First-principles data

monoclinic Sr₂RhIr (space group Cm); r2SCAN+rVV10; Bader partial charge averaged over Sr sites: 1.02 e; Bader partial charge averaged over Rh sites: -0.84 e; Bader partial charge averaged over Ir sites: -1.19 e
hexagonal LaInO₃ (space group P6₃/mmc); r2SCAN shifted to the HSE06 gap; real part of the refractive index at 589 nm with the electric field perpendicular to c: 2.03; refractive index n in the crystallographic c direction at λ = 589 nm: 2.00
orthorhombic Mg₂CoV₂O₈ (space group Cmce); HSE06; calculated lowest direct bandgap: 3.71 eV
LaPd15Bi4 (space group P4/mmm); r²SCAN; CIELAB lightness L*: 82; CIELAB a*: 2; CIELAB b*: 2; chroma C*: 2
monoclinic RbReO₃S (space group P2₁/c); r2SCAN + SOC; spin splitting of the valence band: 0.00 meV; valence-band spin-splitting constant: 0.00 eV Å; conduction-electron spin splitting: 0.00 meV; conduction-band spin-splitting coefficient α: 0.00 eV Å
MgTiCoRh (space group F-43m); r²SCAN; V/N: 13.9 Å³ per atom
Rb2TlAgBr4 (space group Cmcm); r2SCAN+rVV10; energy above hull (E_hull): 63 meV/atom; cohesive energy per atom: 2.93 eV per atom; calculated density: 4.67 g/cc; E_form (SOC): -1.261 eV per atom
SrCoZnGe2 (space group I-4m2); r²SCAN; number of 4p electrons per germanium atom in filled states: 3.6; E_F-referenced center of mass of the occupied Ge 4p partial DOS: -2.94 eV